DFT results

β-PbO2 in P42/mnm | sX-LDA | computed gap between the highest occupied and lowest unoccupied levels: 0.000 eV
Sc2Zr2Se3S3 in Pm | HSE06 | DOS within ~0.4 eV of EF: 0.217 states/eV per atom | energy relative to the composition-weighted average of ScZrSe3 and ScZrS3 in their P-6c2 forms: 3.878 meV/atom
trigonal scandium copper silver selenide (Sc3Cu2AgSe6) in P-31m, No. 162 | mBJ | harmonic mean of the directional hole effective masses: 0.379 m0
triclinic ordered PbSnSe0.5Te1.5 in P1, No. 1, Cl_Se, 1 in every 4 substituted | GGA-PBEsol (remark: doubtful) | substitutional energy: -0.20 eV
orthorhombic Cu-Ni-In compound CuNi5In2 in Amm2, No. 38 | r²SCAN | DOS within ~0.4 eV of EF: 0.911 states/eV per atom | energy relative to the composition-weighted average of Cu3In and Ni3In in their P63/mmc forms: -10.50 meV/atom
monoclinic rubidium aluminum sulfide (RbAlS2) in C2, No. 5 | GGA-PBEsol | a-axis length: 12.20 angstrom | lattice constant b: 7.181 angstrom | unit cell dimension c: 5.822 angstrom
Ti3RhZn2 in P4mm, (110) surface, 4.4 Å film | GGA-PBEsol | workfunction: 4.44 eV
triclinic ordered Zr0.5Ti1.5Ta3Si4 in P1, No. 1 | HSE12s | DOS within ~0.4 eV of EF: 0.310 states/eV per atom | energy relative to the composition-weighted average of Ti2Ta3Si4 and Zr2Ta3Si4 in their P21/c forms: 3.134 meV/atom
full-Heusler TiMn2Ge(110) surface, film thickness 8.2 Å | GGA-PBEsol (remark: doubtful) | net magnetization: 0.70 Bohr magnetons per atom
tetragonal Mg-Au-Ag-Zn compound Mg2Au4AgZn in P4/mmm, No. 123, In_Mg (14-fold site), 1 in every 8 substituted | HSE06 | DOS within ~0.4 eV of EF: 0.224 states/eV per atom
tetragonal V-W compound V4W5(110) surface in I4/mmm, No. 139, film thickness 13.0 Å | GGA-PBEsol | workfunction: 4.90 eV
orthorhombic ordered Ta0.75Nb0.25P in Imm2, No. 44 | PET-OMat-S (machine-learned potential) | min. optical phonon freq. at Γ (imag. as negative): 135.1 1/cm
ζ′-Au5Sn | HSE06 | DOS within ~0.4 eV of EF: 0.237 states/eV per atom
tetragonal Ba-Ca-Pt compound BaCaPt(100) surface in P4/nmm, No. 129, film thickness 11.8 Å | HSE03 | workfunction: 2.62 eV
trigonal TaMo3S7Te in P3m1, No. 156, Mo_i[0], 36-atom supercell, elemental reference states | rev-vdW-DF2 (remark: doubtful: it includes the strain energy of another functional's geometry) | E_form: 2.97 eV
tetragonal Y-Sc-Au-Ag compound YScAuAg(110) surface in P4mm, No. 99, film thickness 4.9 Å | r²SCAN+SOC | surface energy γ: 1.11 J/m²
monoclinic ordered InTe0.25Se0.5S0.25 in P2/m, No. 10 | rev-vdW-DF2 (remark: doubtful: the gap is so narrow that the bands may be inverted) | electron effective mass: 0.06 m0
hexagonal magnesium scandium nitride (MgSc2N) in P63/mmc, No. 194, (10-10) slab, film thickness 11.1 Å | r²SCAN | surface energy γ: 1.47 J/m²
tetragonal barium tetrafluorobromate in I-4, No. 82, O_F (site 2 of 4), 1 in every 32 substituted | r²SCAN50 (remark: doubtful) | computed largest eigenvalue gap in the neighborhood of the Fermi level: 6.583 eV
rhombohedral potassium ruthenium oxide (KRuO3) in R-3, No. 148, V_Ru[0], 70-atom supercell, elemental reference states | PET-OMAD-S (machine-learned potential) | E_form: 3.68 eV
Zr3RuFe2 in P4/mmm, (101) surface, 6.0 Å film | r²SCAN (remark: doubtful) | surface energy γ: 2.23 J/m²
tetragonal scandium niobium silicide (ScNbSi) in I4/mmm, No. 139 | SevenNet-0 (machine-learned potential) (remark: without LO-TO splitting) | top zone-centre optical mode: 300 1/cm
monoclinic Hg3Te2Se in Pm, No. 6 | Stillinger-Weber (force field) | volume per atom: 31.8 Å^3/atom
cubic CsTe2O6 in Fd-3m, No. 227, N_i[0], 36-atom host supercell | rMS-RPBEl | DOS within ~0.4 eV of EF: 0.076 states/eV per atom
monoclinic silver platinum fluoride (Ag3PtF7) in Cm, No. 8, Li_i[0], 33-atom host supercell | vdW-DF-C09 | computed largest eigenvalue gap in the neighborhood of the Fermi level: 0.732 eV | computed gap between the highest occupied and lowest unoccupied levels: 0.000 eV
orthorhombic Au-Cu-Ga compound Au4CuGa2(110) surface in Pbam, No. 55, film thickness 10.9 Å | BEEF-vdW (remark: doubtful: it includes the strain energy of another functional's geometry) | surface energy γ: 0.69 J/m²
trigonal lead cadmium sulfide (Pb5CdS6) in P-3m1, No. 164 | PET-MAD-S 1.6 (machine-learned potential) (remark: without LO-TO splitting) | top zone-centre optical mode: 258 1/cm
tetragonal Ti-Ta-Mo compound TiTa3Mo4 in P4/mmm, No. 123, V_Ta[0] (site 1 of 3), 32-atom host supercell | r²SCAN | DOS within ~0.4 eV of EF: 0.904 states/eV per atom
monoclinic Ru-Rh compound Ru5Rh(001) surface in C2/m, No. 12, film thickness 8.5 Å | MGGAC | DOS within ~0.2 eV of EF: 1.171 states/eV per atom
ScZnIn2 in Cmcm | r²SCAN | formation enthalpy: -0.33 eV per atom
CrRh3 in Pm-3m | r²SCAN+rVV10 | DOS within ~0.4 eV of EF: 1.027 states/eV per atom | DOS spin polarization near EF: 24.74 % | maximum site-projected spin moment: 2.907 μB
CsVCl6 in C2/m, (010) surface, 17.2 Å film | HSE03 | computed bandgap: 1.71 eV